Calculated properties

HSE06 gives S replacing N in SrSi7N10 [Pc] (position 2a, x/a = 0.2, y/b = 0.16, z/c = 0.33) an E(+/-) - E_VBM of 3.61 eV and an E_CBM - E(+/-) of 1.71 eV. r2SCAN predicts that a self-trapped electron polaron in ordered HgGeAs0.5P1.5 [C2] (remark: no self-trapped carrier was found) has an E_trap of 0.00 eV. r2SCAN with HSE06 band edges predicts that Mn replacing Al in andalusite (Al2SiO5) (4e position (0, 0, 0.24), grown under conditions most conducive to this defect) has an E_f(q = +1, EF = E_VBM) of -1.99 eV, an E_f(q = 0, EF = E_VBM) of 0.10 eV and an E_f(q = -1, EF = E_VBM) of 4.57 eV. r2SCAN predicts that InMg7 (1 1 4) [I4/mmm] (top layer InMg7, then InMg7) has a surface energy of 0.6 J/m2. r2SCAN+U gives Ni11Zn2O13 (0 1 1) [Immm] (top layer a half layer of Zn, then O, Ni, O, Ni, O, Ni, O and Ni, from the bulk band edges) a VBM depth below vacuum of 5.3 eV. HSE06 gives a Si-on-C antisite defect next to Al replacing Si in 4H-silicon carbide [P6_3mc] (remark: shallow levels aren't counted) a lowest stable charge state of -1 e. r2SCAN with HSE06 band edges gives Mo on Si's site in HfSiO4 [I41/amd] (in the growth that favours it most) an E_f(q = +2, EF = E_VBM) of -4.00 eV, an E_f(q = +1, EF = E_VBM) of -1.02 eV, an E_f(q = 0, EF = E_VBM) of 2.75 eV, an E_f(q = -1, EF = E_VBM) of 7.96 eV, an E_f(q = -2, EF = E_VBM) of 14.50 eV and an E_f(q = -3, EF = E_VBM) of 20.68 eV. PBE0 predicts that Mg replacing B next to C replacing N in h-boron nitride (remark: C_N–Mg_B(-1) has rearranged away from the named sites) has a binding energy of the complex ((C_N-Mg_B)′ from C_N× + Mg_B′, isolated defects minus complex) of 0.66 eV. HSE06 predicts that the (110) surface of Hf2Pd2InBi [I-42d] (ending in Hf2Pd2InBi over Hf2Pd2InBi, from the bulk band edges) has a VBM depth below vacuum of 4.4 eV. r2SCAN with HSE06 band edges gives Ge replacing B in CaSiB2O6 [R-3] (in the growth regime where the defect forms most readily) an E_f(q = +1, EF = E_VBM) of -2.24 eV, an E_f(q = 0, EF = E_VBM) of 2.93 eV and an E_f(q = -1, EF = E_VBM) of 7.75 eV. r2SCAN gives the (1 1 1) surface of dzharkenite (iron diselenide) (top layer a half layer of Fe, then Se, from the bulk band edges) a VBM depth below vacuum of 5.7 eV. r2SCAN predicts that a neutral O vacancy in Sc6WO12 [R-3] (site 18f at 0.02 0.18 0.88, O-rich) has a defect formation energy without geometry optimisation of 6.55 eV and a Δμ_tot of 0.0 μ_B. r2SCAN+U gives a neutral O-site vacancy in inverse spinel nickel aluminate [P4_122] (Wyckoff position 8d at (0.01, 0.27, 0.74), in the O-rich limit) a Δμ_tot of 0.0 μ_B. r2SCAN gives Pd2MnZn2O8 (3 1 0) [C2/m] (top layer O, then O) a calculated surface bandgap Eg of 0.48 eV. r2SCAN with HSE06 band edges gives interstitial Al in Al2Ca3P4 [C2/c] a zero-phonon line for hole capture in charge state +2 of 1.00 eV, a relaxation energy for hole capture in charge state +2 of 0.25 eV, a mean phonon energy ħω for hole capture at q = +2 of 34 meV, a lower bound on the Huang–Rhys factor S for hole capture in charge state +2 of 7.4, a classical barrier for nonradiative hole capture in charge state +2 of 0.57 eV and a PL band maximum ħω_max for radiative capture of a VBM hole in charge state +2 of 0.75 eV. HSE06 predicts that MoCr2Sr3O9 (10-10) [P-3m1] (top layer a half layer of O, then SrCrO, 2 O and SrMoO, from the bulk band edges) has a VBM depth below vacuum of 6.3 eV.